Computed values

[PBE] BeCdO2 (P3m1): density = 5.560 g/cc, average nearest-neighbor distance ⟨dNN⟩ = 1.835 angstrom, length of lattice vector a = 3.105 angstrom, lattice parameter c = 16.46 angstrom, Cd-site bond length averaged over the 4 nearest neighbours = 2.168 angstrom
[PBEsol] Co4Ir2TaW (Amm2): density = 16.28 g/cc, average nearest-neighbor distance ⟨dNN⟩ = 2.542 angstrom, length of lattice vector a = 4.174 angstrom, lattice parameter b = 5.289 angstrom, lattice parameter c = 9.100 angstrom, Ta-site bond length averaged over the 12 nearest neighbours = 2.625 angstrom
[PBEsol] NbW3 (R-3m): density = 16.20 g/cc, average nearest-neighbor distance ⟨dNN⟩ = 2.763 angstrom, length of lattice vector a = 5.550 angstrom, lattice parameter c = 22.28 angstrom, Nb-site bond length averaged over the 12 nearest neighbours = 2.864 angstrom
[PBEsol] ClCo2N (P3m1): density = 5.619 g/cc, average nearest-neighbor distance ⟨dNN⟩ = 1.915 angstrom, length of lattice vector a = 3.123 angstrom, Cl-site bond length averaged over the 4 nearest neighbours = 2.317 angstrom
[PBEsol] WMoO6 (Fm-3m), +2% biaxial strain in the (001) plane: density = 5.510 g/cc, average nearest-neighbor distance ⟨dNN⟩ = 1.887 angstrom, minimum first-shell coordination distance d_min of O = 1.845 angstrom, longest O bond length in the first coordination shell = 1.956 angstrom, out-of-plane strain normal to (001) = -0.252 %
[PBE+D3(BJ)] Mo4S5Se3 (Pm), ordered Pm structure with 25% unlike-atom pairs: density = 5.952 g/cc, average nearest-neighbor distance ⟨dNN⟩ = 2.431 angstrom, length of lattice vector a = 5.531 angstrom, lattice parameter b = 3.195 angstrom, lattice parameter c = 12.33 angstrom, β (conventional cell) = 90.01 deg
[PBEsol] lanthanum dititanate pyrochlore, ε_biax = +1% in the (001) plane: density = 5.728 g/cc, average nearest-neighbor distance ⟨dNN⟩ = 2.060 angstrom, minimum first-shell coordination distance d_min of Ti = 1.984 angstrom, longest Ti bond length in the first coordination shell = 1.998 angstrom, out-of-plane strain normal to (001) = -0.872 %; vs experiment: unstrained La2Ti2O7 (P21): density 5.6 g/cm³
[PBEsol] rock-salt hafnium carbide, ε_biax = +2% in the (001) plane: density = 12.55 g/cc, average nearest-neighbor distance ⟨dNN⟩ = 2.285 angstrom, minimum first-shell coordination distance d_min of C = 2.285 angstrom, longest C bond length in the first coordination shell = 2.349 angstrom, out-of-plane strain normal to (001) = -0.766 %; vs experiment: unstrained HfC (NaCl type, Fm-3m): density 12.67 g/cm³ (X-ray density)
[PBE+D3(BJ)] Se3Sn2Te (Pmn21): density = 5.891 g/cc, average nearest-neighbor distance ⟨dNN⟩ = 2.692 angstrom, length of lattice vector a = 4.293 angstrom, lattice parameter b = 11.50 angstrom, lattice parameter c = 6.870 angstrom, Sn-site bond length averaged over the 6 nearest neighbours = 2.966 angstrom
[PBE] CuHg2Sn (Fm-3m): density = 10.84 g/cc, average nearest-neighbor distance ⟨dNN⟩ = 3.073 angstrom, length of lattice vector a = 7.098 angstrom, Hg-site bond length averaged over the 8 nearest neighbours = 3.073 angstrom
[PBE] potassium niobate (C2/m): density = 3.673 g/cc, average nearest-neighbor distance ⟨dNN⟩ = 2.104 angstrom, length of lattice vector a = 5.306 angstrom, lattice parameter b = 9.796 angstrom, lattice parameter c = 6.350 angstrom, β (conventional cell) = 99.56 deg; vs experiment: KNbO3 (orthorhombic, Amm2): density 4.621 g/cm³ (single crystal)
[PBEsol] Ni2O4Zn (Cmcm) (remark: not the ground state; doubtful): density = 6.668 g/cc, average nearest-neighbor distance ⟨dNN⟩ = 1.906 angstrom, length of lattice vector a = 2.876 angstrom, lattice parameter b = 9.261 angstrom, lattice parameter c = 9.230 angstrom, shortest interatomic distance involving Ni = 1.862 angstrom
[PBEsol] HfO8Sn2Zr (P-4m2): density = 6.283 g/cc, average nearest-neighbor distance ⟨dNN⟩ = 2.054 angstrom, length of lattice vector a = 3.957 angstrom, lattice parameter c = 10.72 angstrom, Sn-site bond length averaged over the 6 nearest neighbours = 2.071 angstrom
[PBEsol] CaMg4Sb4Sr (P2/m): density = 4.120 g/cc, average nearest-neighbor distance ⟨dNN⟩ = 2.929 angstrom, lattice parameter b = 4.673 angstrom, lattice parameter c = 8.075 angstrom, β (conventional cell) = 90.09 deg, Ca-site bond length averaged over the 6 nearest neighbours = 3.263 angstrom
[PBEsol] In2CO (P-6m2): density = 6.973 g/cc, average nearest-neighbor distance ⟨dNN⟩ = 2.235 angstrom, length of lattice vector a = 3.870 angstrom, lattice parameter c = 4.730 angstrom, In-site bond length averaged over the 5 nearest neighbours = 2.287 angstrom
[PBEsol] Cl6CrKLi (F-43m): density = 2.499 g/cc, average nearest-neighbor distance ⟨dNN⟩ = 2.500 angstrom, length of lattice vector a = 9.382 angstrom, Cr-site bond length averaged over the 6 nearest neighbours = 2.266 angstrom